La6RhCo2 (P-31m, #162), (11-20) surface plane, 13.9 Å slab by DFT-r2SCAN => γ_surf 0.85 J m⁻²
Ti6CrGa5 (Immm, #71), (001) surface plane, 12.0 Å slab by DFT (LDA) (remark: doubtful: it includes the strain energy of another functional's geometry) => γ_surf 1.88 J m⁻²
Ti2Al (P63/mmc, #194), (10-10) surface plane, 3.9 Å slab by PET-OMat-S (machine-learned potential) => γ_surf 2.08 J m⁻²
InGaAs2 (I-42d, #122), (110) surface plane, 6.2 Å slab by HSEsol (remark: doubtful: it includes the strain energy of another functional's geometry) => γ_surf 0.72 J m⁻²
Y5RhAu4 (P4/mmm, #123), (110) surface plane, 5.0 Å slab by DFT (LDA) (remark: doubtful: it includes the strain energy of another functional's geometry) => γ_surf 1.35 J m⁻²
Sr4Mg3Al (P4/mmm, #123), (110) surface plane, 11.4 Å slab by SevenNet-0 (machine-learned potential) => γ_surf 0.19 J m⁻²
La2Au2Ga (P4/mbm), (100) surface, 15.7 Å film by PET-MAD-S 1.6 (machine-learned potential) => γ_surf 1.04 J m⁻²
Mn3Co (Fm-3m, #225), (110) surface plane, 6.0 Å slab by r2SCAN+rVV10 (remark: doubtful: it includes the strain energy of another functional's geometry) => γ_surf 2.04 J m⁻²